Calculated properties

Q: What does r2SCAN+rVV10 and r2SCAN give for Ba$_4$O$_3$ (P-43m)?
A: The ν of the strongest IR band is 335 1/cm, the intensity of the strongest IR band is 2234 km/mol, the IR intensity summed over all modes is 4105 km/mol and the highest longitudinal-optic (LO) polar mode frequency is 351 1/cm.

Task: estimate the r2SCAN meta-GGA result for genthelvite (Zn$_4$Be$_3$Si$_3$O$_{12}$S).
Answer: ν of the strongest IR band 916 1/cm, intensity of the strongest IR band 4852 km/mol, IR intensity summed over all modes 15677 km/mol and highest longitudinal-optic (LO) polar mode frequency 1034 1/cm

Q: What does r2SCAN meta-GGA give for BiPO4 (P21/m)?
A: The ν of the strongest IR band is 956 1/cm, the intensity of the strongest IR band is 1404 km/mol, the IR intensity summed over all modes is 6016 km/mol and the highest longitudinal-optic (LO) polar mode frequency is 1164 1/cm.

Task: estimate the r2SCAN meta-GGA result for Sr2InGaO5 (Cmc21).
Answer: ν of the strongest IR band 380 1/cm, intensity of the strongest IR band 902 km/mol, IR intensity summed over all modes 5523 km/mol and highest longitudinal-optic (LO) polar mode frequency 668 1/cm

Q: What does r2SCAN meta-GGA give for Ir$_2$Se$_3$ (iridium sesquiselenide) (R-3c)?
A: The ν of the strongest IR band is 262 1/cm, the intensity of the strongest IR band is 206 km/mol, the IR intensity summed over all modes is 371 km/mol and the highest longitudinal-optic (LO) polar mode frequency is 268 1/cm.

Task: estimate the r2SCAN+U and HSE06 result for SrHfVO5 (C2/c).
Answer: ν of the strongest IR band 530 1/cm, intensity of the strongest IR band 2047 km/mol, IR intensity summed over all modes 9304 km/mol and highest longitudinal-optic (LO) polar mode frequency 838 1/cm

Q: What does r2SCAN+U and HSE06 give for BaLaNiNbO$_6$ (P1)?
A: The ν of the strongest IR band is 322 1/cm, the intensity of the strongest IR band is 1599 km/mol, the IR intensity summed over all modes is 10971 km/mol and the highest longitudinal-optic (LO) polar mode frequency is 762 1/cm.

Q: What does r2SCAN meta-GGA give for ZnAs$_2$ (zinc diarsenide) (I4$_1$22)?
A: The ν of the strongest IR band is 194 1/cm, the intensity of the strongest IR band is 182 km/mol, the IR intensity summed over all modes is 487 km/mol and the highest longitudinal-optic (LO) polar mode frequency is 250 1/cm.

Q: What does r2SCAN+U and PBEsol+U give for Sr$_4$Fe$_2$WMoO$_{12}$ (P-1)?
A: The ν of the strongest IR band is 231 1/cm, the intensity of the strongest IR band is 3274 km/mol, the IR intensity summed over all modes is 26357 km/mol and the highest longitudinal-optic (LO) polar mode frequency is 752 1/cm.

Q: What does r2SCAN+rVV10 and r2SCAN give for SrAl$_2$Te$_4$ (P4/nbm)?
A: The ν of the strongest IR band is 288 1/cm, the intensity of the strongest IR band is 942 km/mol, the IR intensity summed over all modes is 1955 km/mol and the highest longitudinal-optic (LO) polar mode frequency is 370 1/cm.

Q: What does r2SCAN and HSE06 give for Cu$_3$Mo$_2$O$_9$ (Pnma)?
A: The ν of the strongest IR band is 693 1/cm, the intensity of the strongest IR band is 1740 km/mol, the IR intensity summed over all modes is 9639 km/mol and the highest longitudinal-optic (LO) polar mode frequency is 1013 1/cm.

Task: estimate the PBEsol+U result for NaY$_2$OsO$_6$ (P2$_1$/c).
Answer: ν of the strongest IR band 410 1/cm, intensity of the strongest IR band 1109 km/mol, IR intensity summed over all modes 8594 km/mol and highest longitudinal-optic (LO) polar mode frequency 700 1/cm

Q: What does r2SCAN+rVV10 and r2SCAN give for BaSrAuSb (F-43m)?
A: The ν of the strongest IR band is 109 1/cm, the intensity of the strongest IR band is 873 km/mol, the IR intensity summed over all modes is 903 km/mol and the highest longitudinal-optic (LO) polar mode frequency is 137 1/cm.

Task: estimate the r2SCAN and PBEsol+U result for Nd$_2$Mn$_3$Sb$_4$S$_{12}$ (P-1).
Answer: ν of the strongest IR band 138 1/cm, intensity of the strongest IR band 1941 km/mol, IR intensity summed over all modes 13298 km/mol and highest longitudinal-optic (LO) polar mode frequency 340 1/cm

Q: What does r2SCAN+U and HSE06 give for MgVF$_6$ (P-1)?
A: The ν of the strongest IR band is 595 1/cm, the intensity of the strongest IR band is 737 km/mol, the IR intensity summed over all modes is 3437 km/mol and the highest longitudinal-optic (LO) polar mode frequency is 751 1/cm.

Q: What does r2SCAN meta-GGA give for Pr$_3$Si$_2$O$_7$Cl$_3$ (P2$_1$)?
A: The ν of the strongest IR band is 925 1/cm, the intensity of the strongest IR band is 982 km/mol, the IR intensity summed over all modes is 10031 km/mol and the highest longitudinal-optic (LO) polar mode frequency is 1087 1/cm.